Task: estimate the r2SCAN result for Ni9GaSi2 in P4/mmm, No. 123.
Answer: μ_0M_s 0.13 T and degree of spin polarisation at the Fermi energy -77 %

Q: What does r2SCAN give for LaRuAsO in P4/nmm, No. 129?
A: The ħω_p (intraband, unscreened) is 2.53 eV, the lowest principal unscreened plasma frequency is 0.27 eV, the lowest plasmon energy is 13.07 eV, the solar absorptance at zero transmittance is 61 %, the visible light transmission (VLT) through a 10 nm film is 31 % and the spectral extent of optical hyperbolicity is 0.26 eV.

Task: estimate the r2SCAN result for Ta6Fe5Ni in Immm.
Answer: formation energy -0.05 eV per atom

Q: What does r2SCAN give for V12Rh3Si in Pmmm?
A: The C11 is 421 GPa, the C12 is 132 GPa, the C13 is 129 GPa, the C22 is 412 GPa, the C23 is 136 GPa and the C33 is 421 GPa.

Task: estimate the r2SCAN result for CrTh3N6 in Cmc21.
Answer: electron effective mass mn* (density of states) 11 m_e, 300 K effective density of conduction-band states NC 9.1e+20 per cm³, CB1–CB2 separation 0.00 eV, hole effective mass 1.9 m_e, mdh* 3.6 m_e and effective density of states in the valence band at 300 K 1.7e+20 per cm³

Q: What does r2SCAN give for HfAuGa in P-6m2, No. 187?
A: The modulus of rigidity (G) is 70.7 GPa, the Young's modulus of elasticity is 182 GPa, the lateral contraction ratio ν is 0.29, the calculated density is 13.6 g/cm^3, the bulk modulus B is 143 GPa and the universal elastic anisotropy (AU) is 0.17.

Q: What does r2SCAN give for Ca3Cu4Ga2 in C2/m, No. 12?
A: The modulus of rigidity (G) is 28.7 GPa, the Young's modulus of elasticity is 74.3 GPa, the lateral contraction ratio ν is 0.30, the calculated density is 4.80 g/cm^3, the bulk modulus B is 59.4 GPa and the universal elastic anisotropy (AU) is 1.8.

Q: What does r2SCAN give for BiScNbO6 in P42nm?
A: The formation energy is -2.52 eV per atom.

Q: What does r2SCAN give for Ca2Ag4InSn3 in P-4m2?
A: The modulus of rigidity (G) is 15.1 GPa, the Young's modulus of elasticity is 41.8 GPa, the lateral contraction ratio ν is 0.38, the calculated density is 6.77 g/cm^3, the bulk modulus B is 55.8 GPa and the universal elastic anisotropy (AU) is 0.84.

Task: estimate the r2SCAN result for SrLaMg2Co in P4/mmm, No. 123.
Answer: unsigned quadrupole coupling constant (QCC) of La 29.4 MHz, highest nuclear quadrupole resonance frequency of lanthanum 6.30 MHz, magnesium electric field gradient (Vzz) -2.80 ×10²¹ V/m², ηQ(Mg) 0.26, unsigned quadrupole coupling constant (QCC) of Mg 13.5 MHz and highest nuclear quadrupole resonance frequency of magnesium 3.98 MHz

Task: estimate the r2SCAN result for Ca2Au4InGe3 in P-4m2, No. 115.
Answer: average partial charge on calcium by Bader partitioning 1.47 e, average partial charge on gold by Bader partitioning -0.91 e, average partial charge on indium by Bader partitioning 0.54 e and average partial charge on germanium by Bader partitioning 0.05 e

Task: estimate the r2SCAN result for Rh6In2Sn3B2 in P-62m, No. 189.
Answer: ρλ figure of merit along the worst transport axis 25.3 ×10⁻¹⁶ Ω m²

Task: estimate the r²SCAN+rVV10 result for NaAu2PSe4 in I222, No. 23.
Answer: electron effective mass m* 0.87 m_e

Task: estimate the r2SCAN result for AgOF in P-1.
Answer: separation of the two highest valence bands in the VBM spin channel 0.01 eV

Task: estimate the r²SCAN+U result for AgMnPuO6 in P-31c, No. 163.
Answer: number of 4d electrons per silver atom in filled states 9.7, centroid of the occupied Ag 4d PDOS (E_VBM = 0) -1.99 eV, number of 3d electrons per manganese atom in filled states 4.8, centroid of the occupied Mn 3d PDOS (E_VBM = 0) -4.82 eV, number of 6d electrons per plutonium atom in filled states 1.5 and centroid of the occupied Pu 6d PDOS (E_VBM = 0) -4.98 eV

Task: estimate the r2SCAN result for BaGaNpO6 in P312.
Answer: electron effective mass mn* (density of states) 17 m_e, 300 K effective density of conduction-band states NC 1.7e+21 per cm³, CB1–CB2 separation 0.69 eV, hole effective mass 4.7 m_e, mdh* 4.4 m_e and effective density of states in the valence band at 300 K 2.3e+20 per cm³